First-principles data

CaSc2Rh3 (space group #123) by vdW-DF => density of states within about 0.2 eV of the Fermi level 0.401 states/eV per atom
HfSiCSn (space group #156), with the lattice vectors of GeSiCSn by LAK => density of states within about 0.2 eV of the Fermi level 0.130 states/eV per atom
Ti2CuB2 (space group #65) by HSE06 => density of states within about 0.2 eV of the Fermi level 0.279 states/eV per atom
Mg2PtSn (space group P4/mmm) by r2SCAN+SOC => density of states within about 0.2 eV of the Fermi level 0.343 states/eV per atom